Calculated properties

Compound  Symmetry  Case  Functional  Remark  Result
rutile TiO₂  P4₂/mnm, tetragonal  mercury-for-titanium substitution (HgTi), spin state with total moment 0 μB for defect charge 0 and 1 μB for defect charge -1, metastable form of the defect at charge -1  HISS  one charge is never the lowest (negative U); depends on the cell's size; this method missed its lab check  transition level above valence band (0/-1) 3.43 eV; transition level below conduction band (0/-1) 0.73 eV
rutile TiO₂ with 2 La_Ti and 1 V_O per 8-f.u. cell  -  lowest-energy ordering identified, epitaxial (001) film strained biaxially by +2%, P1, parent rutile axes with a ≤ b  r²SCAN+rVV10  this method missed its lab check; the rutile cell is partly reconstructed; r2SCAN+rVV10 missed a lab check of how strain shifts anatase's soft mode; undoped rutile TiO2 comes out much too soft  soft-mode frequency along a 171 cm-1
non-crystalline In-Ga oxide of metal composition In:Ga = 1:2  -  O atom (bonded to 2 In and 2 Ga; 3.36 Å from the defect) at an O vacancy (charge +2; the missing O was bonded to 1 In and 2 Ga; nearest metals Ga at 2.4 Å, In at 2.5 Å, Ga at 2.5 Å, In at 3.1 Å and Ga at 3.6 Å)  DFT-r2SCAN  such values missed their lab check; a learned potential made the glass; includes a lasting rearrangement of the glass  quadrupole coupling C_Q of ¹⁷O 3.46 MHz; field-gradient asymmetry η 0.56
gas-phase ion-pair formation e⁻ + ZrCl2(OMe)2 → ZrCl(OMe)2⁺ + Cl⁻ + e⁻  -  -  CCSD(T)//ωB97X-D3(BJ)  not checked against measurements  thermochemical threshold energy at 0 K 8.06 eV
zincblende SiGe  F-43m, cubic  manganese interstitial (Mnᵢ), an ordered alloy, charge +2, spin 5/2, about Td symmetry, nucleus: Si with 4 Ge at 2.40 Å, 4.63 Å from the atom with the most spin, mean of 12 alike  r²SCAN on HSE06 geometries  the isotropic part lacks core polarization  isotropic ²⁹Si hyperfine coupling a -1.59 MHz; axial ²⁹Si hyperfine coupling b (A∥ = a + 2b) -0.23 MHz
tetragonal ZrSiO₄  I4₁/amd, tetragonal  oxygen vacancy adjacent to a nitrogen-for-oxygen substitution (VO–NO), charge 0, spin 1/2, about Cs symmetry, nucleus: O with 1 Si at 1.63 Å and 2 Zr at 2.13 to 2.26 Å, 1.63 Å from the atom with the most spin, mean of 2 alike  DFT-HSE06  this charge is never the stable one  net p spin on the atom (in its PAW sphere) 0.030 electrons
amorphous In-Ga-Zn oxide (In:Ga:Zn = 1:4:1)  -  Ga atom (bonded to 5 O at 1.84 to 2.07 Å), defect-free, quenched sample 3  LAK on r²SCAN geometries  such values missed their lab check; a learned potential made the glass; the sign means little, as η is near 1  quadrupole coupling C_Q of ⁷¹Ga -9.8 MHz
a shorted capacitor of polar (Pca21) Hf0.5Zr0.5O2 (111) between Ir(111) electrodes  -  6 cation planes thick, ordered alloy, fcc Ir strained to fit the film, abrupt single-domain model, polarization counted from cubic fluorite, with 1/2 O removed and 1/2 N added for each outermost cation at its top interface, polarized toward the top interface  RPBE on r²SCAN+rVV10 geometries  not checked against measurements  out-of-plane electric field in the film (negative if it opposes the polarization) -2.1 MV/cm
Al₂MgO₄ spinel  -  selenium-for-oxygen substitution (SeO)  DD-RSH-CAM  a further charge may be stable  highest stable charge 4 e; lowest stable charge 0.00 e
bare W(110)  -  one impact of a neutral 35 eV Ar atom, incident along the normal, aimed at a point 0.1 Å from the middle of the widest gap between the top atoms, on a line that passes 1.57 Å from W at the top and 1.73 Å from W at the top, slab at 0 K, at the moment of the greatest force on the projectile  r²SCAN+rVV10 on r²SCAN geometries  not checked against measurements; one trajectory, not a mean  potential energy (relative to the slab at rest and the projectile far away) 15.93 eV
NbSi2  P6222  Bi on Nb's site, rich limits set by the pure elements or spontaneous vacancies, ignoring other compounds  optB86b-vdW on r²SCAN geometries  not checked against measurements  solution energy (Nb-rich, Bi from bulk Bi) 6.08 eV; solution energy (Si-rich, Bi from bulk Bi) 4.48 eV
amorphous phase of In-Ga-Zn-O with 2:1:3 cation stoichiometry  -  O atom (neighbours Ga at 1.84 Å (which has 4 O), In at 2.13 Å (5 O), In at 2.15 Å (5 O); 2.36 Å from the defect) at an O vacancy (charge 0; the missing O was bonded to 1 In, 1 Ga and 2 Zn; nearest metals Zn at 1.6 Å, Zn at 1.6 Å, In at 2.0 Å, Ga at 2.3 Å and Zn at 3.3 Å), broadened by 1 eV, energy scale aligned to the experimental peak of ZnO  r²SCAN with half a core hole  not checked against measurements; a learned potential made the glass  peak cross-section of the O K-edge absorption (1st of 4 peaks) 0.75 Mb; peak cross-section of the O K-edge absorption (2nd of 4 peaks) 1.02 Mb; peak cross-section of the O K-edge absorption (3rd of 4 peaks) 0.94 Mb; peak cross-section of the O K-edge absorption (4th of 4 peaks) 0.88 Mb
inward diffusion of N at the Al-terminated γ-TiAl(110) surface  -  indices of the four-atom cell, the most weakly bound atom of an adsorbed layer of 4.4 N atoms/nm² (3 per cell), with the others left on the surface, from its most stable site up to 2.15 Å deep to that 2.15 to 5 Å deep  rev-vdW-DF2 + harmonic transition-state theory  not checked against measurements; the shallow and deep sites lie at nearly one depth  log10 of the rate constant in s⁻¹ (200 °C) -9.5; log10 of the rate constant in s⁻¹ (300 °C) -5.6; log10 of the rate constant in s⁻¹ (400 °C) -2.8
a-SiO₂/ML-MoS₂  -  S atom (bonded to 3 Mo at 2.35 to 2.36 Å; 1.0 Å from the defect's centre; 1.8 Å into the monolayer MoS2 from the interface) at an S vacancy (charge +1; spin moment 1 μB; 1.5 Å into the monolayer MoS2 from the interface) in a stack  PBEsol ΔSCF on HSE06+D3(BJ) geometries  atoms' shifts narrowly missed their lab check; one small model of the interface; includes a wider rearrangement of the stack; atoms move off their sites  initial-state part of the S 2p shift (relative to the mean line inside the monolayer MoS2 without the defect) 0.29 eV; final-state (screening) part of the S 2p shift (relative to the mean line inside the monolayer MoS2 without the defect) -0.16 eV
oxidation of the Ge-Ge bond of cluster-model germanium, GeH₂(OH)-GeH₃, by peracetic acid (PAA) with added HF in water  -  3 extra explicit H2O, preassociated etchant at 1 mol/L, multistep oxidation  ωB97M-V/SMD//B3LYP-D4  this method missed its lab check; the change with temperature is unreliable; probably too high, as this functional overestimates saddles with a long O-O bond; ωB97M-V's barriers for Ge and SiGe are far above those from measured etch rates  Gibbs energy barrier at 80 °C (largest rise from the reactants or any minimum reached first) 119.6 kJ/mol; log10 of the Eyring rate per bond in s⁻¹ (80 °C, 1 mol/L of preassociated etchant) -4.8
gaseous SiCpCl3  -  name: trichloro(cyclopentadienyl)silane  G0W0@ωB97X-D3(BJ)//ωB97X-D3(BJ)  -  binding energy of occupied level 7 (counted from the highest, with levels of like energy grouped) 13.3 eV; binding energy of occupied level 8 (counted from the highest, with levels of like energy grouped) 13.6 eV; binding energy of occupied level 9 (counted from the highest, with levels of like energy grouped) 14.3 eV; binding energy of occupied level 10 (counted from the highest, with levels of like energy grouped) 14.6 eV; binding energy of occupied level 11 (counted from the highest, with levels of like energy grouped) 15.1 eV; binding energy of occupied level 12 (counted from the highest, with levels of like energy grouped) 17.3 eV